With PBEsol on HSE06 geometries, we obtain for interstitial Nb in diamond cubic Si (Fd-3m) (charge +1, spin 1, about C3v symmetry, nucleus: Nb with 10 Si at 2.44 to 2.81 Å, part of the defect and with the most spin) (remark: not checked against measurements; sensitive to the k-mesh) a nuclear quadrupole coupling constant for niobium-93 of 13.8 MHz.
Calculations on Nb on the Hf site in monoclinic hafnium oxide (charge -1, spin 1, about C1 symmetry, nucleus: Nb with 7 O at 2.11 to 2.28 Å, part of the defect and with the most spin) with r²SCAN on HSE06 geometries (remark: not checked against measurements) yield a nuclear quadrupole coupling constant for niobium-93 of 41.4 MHz.
Calculations on Nb on the Si site in α-quartz silica (P3221, trigonal) (charge 0, spin 1/2, about C2 symmetry, nucleus: Nb with 4 O at 1.89 to 1.90 Å, part of the defect and with the most spin) with PBEsol on HSE06 geometries (remark: not checked against measurements) yield a nuclear quadrupole coupling constant for niobium-93 of -34.5 MHz.